{"formula": "tantalum vanadium oxide (Ta₉VO₂₅)", "sg": "I4̄, tetragonal", "case": "titanium replacing tantalum, site 8g at 0.12 0.68 1.0, in the growth that favours it most", "xc": "r2SCAN with HSE06 band edges", "energy of defect formation with the Fermi level at the gap centre [eV]": 0.75}
{"formula": "NaCdVO4", "sg": "Cmcm", "case": "(110) surface, ending in half a plane of Cd over O, from the bulk band edges", "xc": "HSE06", "CBM depth below vacuum [eV]": 2.46}
{"formula": "HfZrO4", "sg": "Pc", "case": "Ta on Hf's site next to a vacancy of Zr, an ordered alloy", "xc": "r²SCAN", "remark": "some electrons of Ta_Hf–v_Zr(-7) may be the host's own; Ta_Hf–v_Zr(-7) may not be converged; Ta_Hf–v_Zr can rearrange into a lower defect; some electrons of Ta_Hf(-3) may be the host's own; v_Zr can rearrange into a lower defect", "pairing energy ((Ta(Hf)-Va(Zr)) (q = -7) from Ta(Hf) (q = -3) + Va(Zr) (q = -4), positive = bound) [eV]": -0.90}
{"formula": "MnCu₄Sn intermetallic", "sg": "F4̄3m, cubic", "case": "(1 1 1)-oriented surface, terminated by 3 Cu, with Mn beneath", "xc": "r²SCAN", "workfunction [eV]": 4.84}